Calculated properties

RPBE predicts that Bi substituting for Ge (site 1 of 3) in Ge3Si5 (space group P1) (1 in 12) (remark: doubtful: it includes the strain energy of another functional's geometry) has a substitutional energy of 1.6 eV.
RPBE+D3 gives a P_S center in CdAl2S4 (cadmium aluminum sulfide) (space group I4_1/amd) (1 in 16) (remark: doubtful: it includes the strain energy of another functional's geometry) a substitutional energy of 2.6 eV.
r²SCAN predicts that a B_N center in WN (tungsten nitride) (space group P6_3mc) (1 in 18) (remark: doubtful: it includes the strain energy of another functional's geometry) has a substitutional energy of 1.2 eV.
PET-OMat-S (machine-learned potential) gives a Ga_Al center (next to 6 Al and 6 Ta) in Ti3Ta3Al2C4 (titanium tantalum aluminum carbide) (space group P3m1) (1 in 8) a substitutional energy of 0.1 eV.
optB88-vdW gives a W_Ta center in ordered LiTa0.5Nb0.5O3 (space group R-3) (1 in 4) (remark: doubtful: it includes the strain energy of another functional's geometry) a substitutional energy of 3.0 eV.
GGA-PBE gives a N_O center (site 3 of 4) in ordered Zr0.25Hf0.75O2 (space group P2/m) (1 in 16) a substitutional energy of 5.4 eV.
GGA-PBE predicts that a Te_Bi center (next to 2 Li and 9 Na) in ordered Na1.5Li1.5Bi (space group P-6m2) (1 in 6) has a substitutional energy of -0.7 eV.
GGA-PBE predicts that an As_N center (next to 3 Ga and 1 Sc) in Ga2ScN3 (gallium scandium nitride) (space group P6_3mc) (1 in 24) has a substitutional energy of 1.7 eV.
PET-OMat-S (machine-learned potential) predicts that a S_Se center (site 2 of 4) in NbW3Se8 (niobium tungsten selenide) (space group P-6m2) (1 in 24) (remark: doubtful: it includes the strain energy of another functional's geometry) has a substitutional energy of -0.4 eV.
MACE-MPA-0 (machine-learned potential) predicts that As substituting for S (site 2 of 2) in Pb4S3Se (space group R-3m) (1 in 12) has a substitutional energy of 1.3 eV.
r²SCAN gives a Ga_Si center in Zn3Si2GeN6 (space group P31m) (1 in 6) a substitutional energy of 1.2 eV.
revTPSS predicts that a Sb_Si center in ordered Ge1.5Si1.5N4 (space group P-6) (1 in 6) (remark: doubtful: it includes the strain energy of another functional's geometry) has a substitutional energy of 6.1 eV.
GGA-PBE predicts that a P_O center in Föppl-structure LiO (1 in 16) has a substitutional energy of 3.3 eV.
GGA-PBEsol predicts that a S_N center (next to 3 Al and 3 Sc) in ordered Sc0.5Al0.5N (space group C2/m) (1 in 24) has a substitutional energy of 2.2 eV.
GGA-PBEsol predicts that a B_C center in Zr4Al2CS (space group P-3m1) (1 in 4) has a substitutional energy of 1.2 eV.
GGA-PBEsol predicts that a Zr_Ta center in Ta (space group Im-3m) (1 in 32) has a substitutional energy of 0.5 eV.
AM05 predicts that an Al_Ni center in ilmenite NiTiO3 (1 in 8) (remark: doubtful: it includes the strain energy of another functional's geometry) has a substitutional energy of -5.3 eV.
GGA-PBEsol gives a La_Sc center in ScTaO4 (scandium tantalum oxide) (space group Pnc2) (1 in 4) a substitutional energy of 0.7 eV.
MACE-MPA-0 (machine-learned potential) predicts that an In_Ti center in Sc3TiN4 (scandium titanium nitride) (space group Pm-3m) (1 in 4) has a substitutional energy of 3.8 eV.
GGA-PBEsol predicts that an Ag_Mn center (next to 4 Fe and 4 Mn) in Mn3Fe3Co2 intermetallic (space group P-4m2) (1 in 12) (remark: doubtful) has a substitutional energy of 1.6 eV.
GGA-PBEsol predicts that a Ga_Si center in hexacelsian (BaAl2Si2O8) (space group P-3) (1 in 6) has a substitutional energy of 6.1 eV.
SCAN predicts that a Hf_Ta center in TaSi2 (tantalum silicide) (space group P3_112) (1 in 9) (remark: doubtful: it includes the strain energy of another functional's geometry) has a substitutional energy of -0.2 eV.
SCAN gives Ge substituting for Sb in Cu3SbSe4 (space group I-42m) (1 in 4) (remark: doubtful: it includes the strain energy of another functional's geometry) a substitutional energy of -0.6 eV.
GGA-PBEsol predicts that an In_Hg center in ordered Hg0.5Zn0.5Se (space group R3m) (under -1% of biaxial strain in the (0001) plane ({111} on the underlying cubic axes), 1 in 7) (remark: doubtful) has a substitutional energy of -0.1 eV.
PET-OMat-S (machine-learned potential) gives a C_N center (next to 1 Si) in ZrGe3Si2N8 (space group R-3m) (1 in 16) a substitutional energy of 3.1 eV.
GGA-PBE gives a Si_B center in BPS4 (space group I-4) (1 in 5) a substitutional energy of 1.1 eV.
MACE-MPA-0 (machine-learned potential) predicts that a Sr_La center in scheelite LaNbO4 (1 in 4) has a substitutional energy of 2.9 eV.
DFT-LDA predicts that Bi substituting for Se in Mo2S2SeTe (space group P3m1) (1 in 4) (remark: doubtful: it includes the strain energy of another functional's geometry) has a substitutional energy of 2.0 eV.
GGA-PBE gives an As_C center (next to 1 Hf and 3 Si) in HfSiC2 (space group R3m) (1 in 14) (remark: doubtful: it includes the strain energy of another functional's geometry) a substitutional energy of -0.4 eV.
SevenNet-0 (machine-learned potential) gives O substituting for N (next to 4 Hf and 2 Ti) in HfTiN (space group Cmmm) (1 in 8) a substitutional energy of -0.8 eV.
SevenNet-l3i5+D3(BJ) (machine-learned potential) gives a Hg_Ga center in Ga2S2Te (space group I4_1md) (1 in 12) a substitutional energy of 1.4 eV.
DFT-LDA gives a P_C center (site 2 of 2) in 4H-SiC (space group P6_3mc) (under -1% of biaxial strain in the (0001) plane, 1 in 16) (remark: doubtful: it includes the strain energy of another functional's geometry) a substitutional energy of 3.0 eV.